First-principles data

We ran PBE+D3(BJ) on AlB5N3P3 (Cm) (-1.6% biaxial strain in the (001) plane) (remark: doubtful: the gap is so narrow that the bands may be inverted) and found that its hole eff. mass (directional harmonic avg.) is 0.417 mₑ. When Ga3AlO6 (R3) (+0.75% uniaxial strain along [0001]) is calculated with DFT-PBEsol (remark: without LO-TO splitting), the top zone-centre optical mode is 682 cm⁻¹. When an isolated sheet of Ta2PdSe6 (-0.8% uniaxial strain in its plane, at right angles to a shortest lattice vector) is calculated with DFT-PBEsol, the unit-cell edge length a is 3.351 Å, the unit cell dimension b is 18.60 Å, the average nearest-neighbour interatomic distance is 2.516 Å, the out-of-plane distance between the outermost atoms is 3.928 Å, the minimum first-shell distance around Pd is 2.443 Å and the longest center-to-vertex distance in the Pd coordination polyhedron is 2.447 Å. When Mg4SSeTe2 (P3m1) is calculated with DFT-PBE, the ΔHf is -1.1 eV atom⁻¹. When TaW (Cmmm) (+2% uniaxial strain along [010]) is calculated with DFT-PBE, the N(E) within ~0.2 eV of EF is 0.737 states/eV per atom, the Fermi velocity averaged over the Fermi surface is 6.484 10⁵ m/s, the E_strain is 4.871 meV atom⁻¹ and the uniaxial stress σ (positive in tension) is 4.608 GPa. When YFe2ZnP3 (Cmcm) is calculated with DFT-PBE, the largest on-site spin moment is 2.250 Bohr magnetons. When Mg3Ag (P63/mmc) is calculated with DFT-PBE, the ΔHf is -0.1 eV atom⁻¹. When ordered CdS0.5Se0.5 (P4/mmm) (+0.8% uniaxial strain along [001]) is calculated with MACE-MPA-0 (machine-learned potential), the E_strain is 0.371 meV atom⁻¹ and the uniaxial stress σ (positive in tension) is 0.658 GPa.